First-principles data

compound  symmetry  case  theory  remark  result
L12 PdCu₃  Pm3̄m, #221  -  WC  -  density of states within about 0.2 eV of the Fermi level 0.377 states/eV per atom; mean Fermi velocity 6.248 10⁵ m/s
tetragonal Bi₂TiAlO₆  P4/mmm, #123  -  BLYP  -  density of states within about 0.2 eV of the Fermi level 0.304 states/eV per atom
orthorhombic Ni₃Cu₃Sn₂  Amm2, #38  -  DFT-PBE  -  density of states within about 0.2 eV of the Fermi level 0.543 states/eV per atom
Ag2CuIn  P3m1  at 5 GPa  PBE+SOC  -  density of states within about 0.2 eV of the Fermi level 0.268 states/eV per atom
tetragonal SrCaCu₂O₄  P4/mmm, #123  +1% biaxial strain in the (001) plane  DFT-PBEsol  -  density of states within about 0.2 eV of the Fermi level 0.184 states/eV per atom; energy relative to the unstrained cell 2.761 meV/atom
tetragonal IrAl₂  P4/mmm, #123  +1.5% uniaxial strain along [110], other dimensions held  revTPSS  -  density of states within about 0.2 eV of the Fermi level 0.337 states/eV per atom; mean Fermi velocity 8.141 10⁵ m/s
A15 Ti₃Au  -  +1.6% biaxial strain in the (001) plane, other dimensions held  DFT-PBEsol  -  density of states within about 0.2 eV of the Fermi level 1.002 states/eV per atom; energy relative to the unstrained cell 7.935 meV/atom; mean in-plane stress, positive in tension 5.383 GPa
hexagonal Ni₂AsBi  P6̄m2, #187  -1.5% biaxial strain in the (0001) plane  DFT-PBEsol  -  density of states within about 0.2 eV of the Fermi level 0.571 states/eV per atom; mean Fermi velocity 5.822 10⁵ m/s; energy relative to the unstrained cell 2.608 meV/atom; mean in-plane stress, positive in tension -1.650 GPa
fluorite-type AuGa₂  -  -  PW91+SOC  -  density of states within about 0.2 eV of the Fermi level 0.300 states/eV per atom
orthorhombic Mo₂PtAg  Pmm2, #25  -3.6% uniaxial strain along [010], other dimensions held  DFT (LDA)  -  density of states within about 0.2 eV of the Fermi level 0.539 states/eV per atom; uniaxial stress, positive in tension -20.71 GPa
orthorhombic FePtPdNi  Pmmm, #47  -1.2% biaxial strain in the (001) plane  DFT-PBE  -  density of states within about 0.2 eV of the Fermi level 0.857 states/eV per atom; mean Fermi velocity 3.002 10⁵ m/s; spin polarisation near the Fermi level -59.80 %; largest spin moment on one atom 3.168 μB; energy relative to the unstrained cell 3.481 meV/atom; mean in-plane stress, positive in tension -3.295 GPa
monoclinic VPtS₂Se₂  P2/m, #10  -  r2SCAN+rVV10  -  density of states within about 0.2 eV of the Fermi level 0.447 states/eV per atom; spin polarisation near the Fermi level 59.22 %; largest spin moment on one atom 1.471 μB
orthorhombic NbW₃Mo₂  Amm2, #38  +0.75% uniaxial strain along [010]  DFT-PBEsol  -  density of states within about 0.2 eV of the Fermi level 0.446 states/eV per atom; energy relative to the unstrained cell 0.850 meV/atom; uniaxial stress, positive in tension 2.482 GPa
trigonal NbReS₂Se₂  P3m1, #156  -  DFT (LDA)  -  density of states within about 0.2 eV of the Fermi level 0.747 states/eV per atom
tetragonal Ba₂PbSnO₆  P4/mmm, #123  +1.5% uniaxial strain along [100], other dimensions held  DFT-PBE  doubtful  density of states within about 0.2 eV of the Fermi level 0.069 states/eV per atom
ZrVN2  P4/mmm  -  AM05  -  density of states within about 0.2 eV of the Fermi level 0.745 states/eV per atom; mean Fermi velocity 4.343 10⁵ m/s
rhombohedral SnGe₉  R3m, #160  -3.6% uniaxial strain along [1-100], other dimensions held  DFT-PBE  doubtful: the k-mesh, or the interpolation on it, may be too coarse  density of states within about 0.2 eV of the Fermi level 0.052 states/eV per atom
orthorhombic VNbN₂  Pmm2, #25  -  revPBE  -  density of states within about 0.2 eV of the Fermi level 0.133 states/eV per atom
rhombohedral NiSnS₃  R3m, #160  -  vdW-DF-C09  -  density of states within about 0.2 eV of the Fermi level 0.482 states/eV per atom
Au  -  -  DFT (LDA)  -  density of states within about 0.2 eV of the Fermi level 0.282 states/eV per atom; mean Fermi velocity 13.42 10⁵ m/s
orthorhombic W₃Mn₃B₄  Amm2, #38  -  PW91  -  density of states within about 0.2 eV of the Fermi level 0.486 states/eV per atom; spin polarisation near the Fermi level 10.11 %; largest spin moment on one atom 2.229 μB
tetragonal PrLuAgZn  P4mm, #99  on the lattice of PrScAgZn  WC  doubtful  density of states within about 0.2 eV of the Fermi level 2.780 states/eV per atom; spin polarisation near the Fermi level 76.07 %; largest spin moment on one atom 2.226 μB
W₂Mo₂STe₇  -  2D sheet, +2.25% biaxial strain in its plane  DFT (LDA)  -  density of states within about 0.2 eV of the Fermi level 0.308 states/eV per atom
trigonal NiCuAl  P3m1, #156  -  DFT-PBE  -  density of states within about 0.2 eV of the Fermi level 0.547 states/eV per atom; mean Fermi velocity 4.820 10⁵ m/s
trigonal Co₃Ti₂Si₄  P3̄m1, #164  on the lattice of Co3V2Si4  DFT-PBE  -  density of states within about 0.2 eV of the Fermi level 0.671 states/eV per atom
tetragonal CoPdPt₂Ge₂Si₂  I4mm, #107  -  LAK  -  density of states within about 0.2 eV of the Fermi level 0.185 states/eV per atom
D023 HfAl3  I4/mmm  +2% biaxial strain in the (110) plane  DFT-PBEsol  -  density of states within about 0.2 eV of the Fermi level 0.280 states/eV per atom; energy relative to the unstrained cell 10.87 meV/atom; mean in-plane stress, positive in tension 4.990 GPa
trigonal GeTi₃C₃Sn  P3m1, #156  -  DFT (LDA)  -  density of states within about 0.2 eV of the Fermi level 0.595 states/eV per atom
orthorhombic Sr₂Cu₃O₅  Immm, #71  -1% biaxial strain in the (100) plane  DFT-PBEsol  -  density of states within about 0.2 eV of the Fermi level 0.448 states/eV per atom; energy relative to the unstrained cell 2.445 meV/atom; mean in-plane stress, positive in tension -3.233 GPa
monoclinic NiSbTe₄  P2/m, #10  -0.8% biaxial strain in the (010) plane  SCAN  -  density of states within about 0.2 eV of the Fermi level 0.572 states/eV per atom
hexagonal W₂MoN₃  P6̄m2, #187  -  DFT-PBEsol  -  density of states within about 0.2 eV of the Fermi level 0.526 states/eV per atom; shear modulus (Hill average) 172.3 GPa; Young's modulus (Hill average) 450.0 GPa; elastic constant C11 674.3 GPa; elastic constant C12 198.8 GPa; elastic constant C13 253.2 GPa
monoclinic PtSSe  C2/m, #12  -1.5% uniaxial strain along [001]  r2SCAN+rVV10  doubtful  density of states within about 0.2 eV of the Fermi level 0.093 states/eV per atom